Computed values

When K3 Pt2 Rb1 Te4 [Cm] is calculated with r2SCAN+rVV10, the E_f is -0.92 eV/atom. When aluminium [Fm3̄m] is calculated with DFT (PBE), the E_f is 0.00 eV/atom. When ZrPt (Cmcm) is measured, the formation enthalpy is -190 kJ/mol. When ZrPt [Pm-3m] is calculated with r2SCAN meta-GGA, the E_f is -0.97 eV/atom. When Ca1 O6 Sr2 Te1 [P2₁/c] is calculated with r2SCAN meta-GGA, the E_f is -2.62 eV/atom. When (C₄H₈O₄)Cl₂ [P1̄] is calculated with r2SCAN+D4, the E_f is -0.72 eV/atom. We ran r2SCAN+U on Cr1 O4 Ti1 [Pmn2₁] and found that its E_f is -2.60 eV/atom. When Mg1 P4 Si1 Sr3 [C2] is calculated with r2SCAN meta-GGA, the E_f is -1.08 eV/atom. When Ar2 Cs1 F6 P1 [Fm3̄m] is calculated with r2SCAN0, the E_f is -2.50 eV/atom. We ran r2SCAN meta-GGA on Li3MnH6 [R3] and found that its E_f is -0.26 eV/atom. When Ge6 Lu4 Rh7 [Im3̄m] is calculated with DFT (PBE), the E_f is -0.92 eV/atom. When Cs1 Hg1 Pr1 Se3 [Cmcm] is calculated with DFT (PBE), the E_f is -1.25 eV/atom. When Li1 O5 V2 [C2] is calculated with r2SCAN+U, the E_f is -2.42 eV/atom. When Bi2 Br9 K3 [P1] is calculated with r2SCAN+rVV10, the E_f is -1.32 eV/atom. We ran r2SCAN meta-GGA on TaVCN [R3m] and found that its E_f is -0.88 eV/atom. We ran r2SCAN meta-GGA on Rh16 Si7 Zr6 [Fm3̄m] and found that its E_f is -1.01 eV/atom. We ran r2SCAN meta-GGA on Al3 Ba3 Ga2 Hg1 [P6̄2m] and found that its E_f is -0.42 eV/atom. We ran r2SCAN meta-GGA on Ga2 Li3 Ni1 [P3̄m1] and found that its E_f is -0.33 eV/atom. We ran DFT (PBE) on B4 Dy1 Ni4 [R3̄m] (nonmagnetic calculation) and found that its E_f is -0.46 eV/atom. When As1 Gd1 Ni1 [P6₃/mmc] is calculated with DFT (PBE), the E_f is -1.06 eV/atom. We ran r2SCAN+rVV10 on Cs2 N2 Si1 [C2/m] and found that its E_f is -0.71 eV/atom. When Cu1 Hg1 Sc2 [Fm3̄m] is calculated with DFT (PBEsol), the E_f is -0.37 eV/atom. When Au3 Bi2 Cs1 Na2 [R3̄m] is calculated with r2SCAN+rVV10, the E_f is -0.36 eV/atom. When ScVB4 [P6/mmm] is calculated with r2SCAN meta-GGA, the E_f is -0.88 eV/atom. We ran r2SCAN meta-GGA on Co1 Ga1 U1 [P6̄2m] and found that its E_f is -0.32 eV/atom. We ran r2SCAN meta-GGA on Al2 Ba1 O7 Sb2 [R32] and found that its E_f is -2.55 eV/atom. Measurements on K5As4 (C2/m) find a formation enthalpy of -452.7 kJ/mol (298 K). When K5As4 [C2/m] is calculated with r2SCAN+rVV10, the E_f is -0.59 eV/atom. We ran r2SCAN+rVV10 on sodium lutetium sulfide [R3̄m] and found that its E_f is -2.12 eV/atom. We ran r2SCAN+U+rVV10 on RbVWBr6 [P-6m2] and found that its E_f is -1.11 eV/atom. We ran r2SCAN meta-GGA on C1 Cu1 N2 Rb1 [P6₃/mmc] (nonmagnetic calculation) and found that its E_f is -0.14 eV/atom. We ran r2SCAN meta-GGA on Be2 Co2 Zr1 [C2/m] and found that its E_f is -0.16 eV/atom. We ran r2SCAN+U on Cr1 F4 Tl1 [C2/c] and found that its E_f is -2.73 eV/atom. When Zr2AlSi2 [P4/mbm] is calculated with DFT (PBE), the E_f is -0.66 eV/atom.